Ti5Sn2 (C2/m), vanadium substitutional on Ti (site 1 of 3), substitution level 1/20 | r2SCAN | unit-cell edge length a: 9.764 Å | unit-cell parameter b: 3.711 Å | unit-cell parameter c: 7.041 Å | mean dopant-site bond length (CN = 12): 2.923 Å | change in average atomic volume: 0.002 %
Ni2PtF8 (C2/m), (001) slab, 4.2 Å thick film | LDA+U (remark: not the ground state) | VBM depth below vacuum: 7.66 eV
Ta2CrS5Se (Cm), P substitutional on Se, substitution level 1/4 | r2SCAN | electronic density of states near the Fermi level (within about 0.4 eV): 0.272 states/eV per atom | DOS spin polarization near E_F: -89.73 % | net spin magnetic moment per cell: 9 μ_B | maximum atom-resolved spin moment: 2.452 μ_B
Mg2Rh (Cmcm), (010) slab, 13.6 Å thick film | PBEsol | electronic density of states near the Fermi level (within about 0.2 eV): 0.323 states/eV per atom
Sc10As3Se3 (P31m), neutral Sc vacancy (5-fold site), 48-atom cell | LDA | electronic density of states near the Fermi level (within about 0.4 eV): 0.779 states/eV per atom
AgIn (P6/mmm), neutral Ag-on-In antisite (site 1 of 2), 36-atom cell, In-rich | r2SCAN+D3(BJ)-ATM | energy of formation: 0.45 eV
Sc5RuAu4 (P4/mmm) | HSE06 | electronic density of states near the Fermi level (within about 0.4 eV): 0.473 states/eV per atom
sudovikovite (platinum diselenide), Li substitutional on Pt, substitution level 1/9 | HSE06 | electronic density of states near the Fermi level (within about 0.4 eV): 0.235 states/eV per atom
InAl2P3 (Cc), (010) slab, 17.8 Å thick film | r2SCAN+D4 | computed E_g: 1.61 eV
MgAuZn2 (I4/mmm), (100) slab, 8.1 Å thick film | HISS+SOC | computed E_g: 0.00 eV
Ba2SeTe (Pmmn), (010) surface, 10.2 Å film | SevenNet-l3i5+D3(BJ) (machine-learned potential) | specific surface energy: 0.38 J m⁻²
V5Sb4 (I4/m) | PBEsol | atomic volume: 17.9 Å3/atom
Ca2Pd3Au (R-3m), neutral Ca vacancy, 24-atom cell, from the pure elements | PET-OMat-S (machine-learned potential) | energy of formation: 1.84 eV
Ag2CdGeSeTe3 (Cm), (010) slab, 13.3 Å thick film | HSE06 | computed smallest valence-to-conduction band gap at the same k-point: 1.138 eV
SrCo3Rh2P2 (Cm) | PBEsol | electronic density of states near the Fermi level (within about 0.4 eV): 0.987 states/eV per atom | Hill shear modulus: 78.26 GPa | E_Hill: 201.3 GPa | highest phonon frequency at q = 0 for the cell used in the calculation: 427.9 cm-1 | mixing enthalpy with respect to Immm SrRh5P2 and Immm SrCo5P2: 16.61 meV per atom | polycrystalline Poisson's ratio ν (Hill average): 0.286
iron dititanate (P-1), neutral O vacancy (next to 1 Fe and 3 Ti), supercell size: 32 atoms | MS0 | net spin magnetic moment per cell: 0.000 μ_B | maximum atom-resolved spin moment: 3.629 μ_B
Mg2Sc3MnS8 (R-3m), Na substitutional on Mg, substitution level 1/4 | PBEsol+DMFT | maximum dynamically screened moment of a d shell in the paramagnetic state: 3.951 μ_B | max. d-shell μ_inst: 4.072 μ_B
Ca3Mg4Y2 (P-3m1), (10-11) slab, 12.9 Å thick film | PET-OMAD-S (machine-learned potential) | specific surface energy: 0.72 J m⁻²
Cd4SSe2Te (Amm2), O substitutional on S, substitution level 1/4 | HSE06 | computed widest gap in the density of states around E_F: 0.603 eV | computed E_gap (HOMO-LUMO): 0.603 eV
NbPtGe (Pnma) | r2SCAN | compression modulus: 204 GPa
Fe2Ru3CoAl6 (Amm2) | PET-OMat-S (machine-learned potential) | atomic volume: 12.8 Å3/atom
GdPt2In (P6_3/mmc), (10-10) slab, 7.9 Å thick film | PBEsol | avg. NN distance r_NN: 2.713 Å | geometric slab thickness excluding atomic radii: 6.178 Å | shortest interatomic distance: 2.630 Å
MgFe3C (R-3m), O substitutional on C, substitution level 1/7 | PBEsol+DMFT | maximum dynamically screened moment of a d shell in the paramagnetic state: 1.214 μ_B | max. d-shell μ_inst: 2.044 μ_B
Sc4GeAsTe2 (P2/m), neutral Sc vacancy (next to 2 As, 1 Ge and 3 Te), supercell size: 32 atoms | PBEsol | electronic density of states near the Fermi level (within about 0.4 eV): 0.254 states/eV per atom